Simulation summary

## Heusler Co2FeIn [Fm-3m]
PBEsol+DMFT results
largest lasting moment of a d shell in the paramagnet: 2.676 μB
largest instantaneous moment of a d shell: 2.853 μB

## Ta$_{4}$Mo intermetallic [R-3m]
PBEsol+DMFT results
largest lasting moment of a d shell in the paramagnet: 0.075 μB
largest instantaneous moment of a d shell: 1.718 μB
mass enhancement of the quasiparticles: 1.014

## β-Ti$_{3}$Au [Pm-3n]
PBEsol+DMFT results
largest lasting moment of a d shell in the paramagnet: 0.195 μB
largest instantaneous moment of a d shell: 1.666 μB
mass enhancement of the quasiparticles: 1.226

## titanium nitride Ti$_{6}$N [P-31m]
PBEsol+DMFT results
largest lasting moment of a d shell in the paramagnet: 0.135 μB
largest instantaneous moment of a d shell: 1.635 μB
mass enhancement of the quasiparticles: 1.241

## W2VSi2C5 [P3m1]
PBEsol+DMFT results
largest lasting moment of a d shell in the paramagnet: 0.100 μB
largest instantaneous moment of a d shell: 1.686 μB
mass enhancement of the quasiparticles: 1.053

## Ru$_{2}$CuAl intermetallic [Pmmm]
PBEsol+DMFT results
largest lasting moment of a d shell in the paramagnet: 0.294 μB
largest instantaneous moment of a d shell: 1.515 μB
mass enhancement of the quasiparticles: 1.316

## tantalum niobium nitride TaNbN [P4/nmm]
PBEsol+DMFT results
largest lasting moment of a d shell in the paramagnet: 0.102 μB
largest instantaneous moment of a d shell: 1.701 μB
mass enhancement of the quasiparticles: 1.064

## RuAl2 [Fddd]
PBEsol+DMFT results
largest lasting moment of a d shell in the paramagnet: 0.014 μB
largest instantaneous moment of a d shell: 1.403 μB

## Mo$_{2}$SiGe [Cmmm]
PBEsol+DMFT results
largest lasting moment of a d shell in the paramagnet: 0.178 μB
largest instantaneous moment of a d shell: 1.747 μB
mass enhancement of the quasiparticles: 1.144

## yttrium palladium phosphide YPd$_{2}$P$_{2}$ [P4/mmm]
PBEsol+DMFT results
largest lasting moment of a d shell in the paramagnet: 0.024 μB
largest instantaneous moment of a d shell: 0.732 μB
mass enhancement of the quasiparticles: 1.016

## Ni4TeS3 [Pm], -0.75% uniaxial strain along [100]
PBEsol+DMFT results
largest lasting moment of a d shell in the paramagnet: 0.115 μB
largest instantaneous moment of a d shell: 1.087 μB
mass enhancement of the quasiparticles: 1.329

## W$_{2}$V$_{2}$CN$_{3}$ [Cmmm]
PBEsol+DMFT results
largest lasting moment of a d shell in the paramagnet: 0.526 μB
largest instantaneous moment of a d shell: 1.845 μB
mass enhancement of the quasiparticles: 1.452

## manganese germanide Mn$_{3}$Ge [I4/mmm], under biaxial strain of +0.5% in the (100) plane
PBEsol+DMFT results
remark: not the ground state
largest lasting moment of a d shell in the paramagnet: 2.023 μB
largest instantaneous moment of a d shell: 2.635 μB

## TiW [Cmmm]
PBEsol+DMFT results
largest lasting moment of a d shell in the paramagnet: 0.227 μB
largest instantaneous moment of a d shell: 1.628 μB
mass enhancement of the quasiparticles: 1.145

## FeRhSi2 [P4/mmm], on the lattice of FeCoSi2
PBEsol+DMFT results
largest lasting moment of a d shell in the paramagnet: 0.585 μB
largest instantaneous moment of a d shell: 1.642 μB
mass enhancement of the quasiparticles: 1.700

## ZnFeP$_{2}$O$_{7}$ [P1]
PBEsol+DMFT results
largest lasting moment of a d shell in the paramagnet: 3.872 μB
largest instantaneous moment of a d shell: 3.889 μB

## orthorhombic NiGe [Pnma]
PBEsol+DMFT results
largest lasting moment of a d shell in the paramagnet: 0.027 μB
largest instantaneous moment of a d shell: 0.986 μB
mass enhancement of the quasiparticles: 1.157

## L12 VPd$_{3}$
PBEsol+DMFT results
remark: not the ground state
largest lasting moment of a d shell in the paramagnet: 1.710 μB
largest instantaneous moment of a d shell: 2.434 μB
mass enhancement of the quasiparticles: 2.554

## barium magnesium rhodium nitride BaMgRh$_{2}$N$_{2}$ [P4/mmm]
PBEsol+DMFT results
largest lasting moment of a d shell in the paramagnet: 0.075 μB
largest instantaneous moment of a d shell: 1.213 μB
mass enhancement of the quasiparticles: 1.099

## PdCuZn [I4mm], on the lattice of PdAuZn
PBEsol+DMFT results
largest lasting moment of a d shell in the paramagnet: 0.010 μB
largest instantaneous moment of a d shell: 0.540 μB
mass enhancement of the quasiparticles: 1.006

## hafnium titanium silicide HfTiSi [I4/mmm]
PBEsol+DMFT results
largest lasting moment of a d shell in the paramagnet: 0.296 μB
largest instantaneous moment of a d shell: 1.655 μB
mass enhancement of the quasiparticles: 1.235

## Co$_{4}$Pd intermetallic [C2/m]
PBEsol+DMFT results
largest lasting moment of a d shell in the paramagnet: 1.119 μB
largest instantaneous moment of a d shell: 1.720 μB
mass enhancement of the quasiparticles: 2.715

## WNi$_{2}$ intermetallic [Cmcm]
PBEsol+DMFT results
largest lasting moment of a d shell in the paramagnet: 0.030 μB
largest instantaneous moment of a d shell: 1.046 μB
mass enhancement of the quasiparticles: 1.193

## YRhF6 [R-3]
PBEsol+DMFT results
largest lasting moment of a d shell in the paramagnet: 0.000 μB
largest instantaneous moment of a d shell: 0.779 μB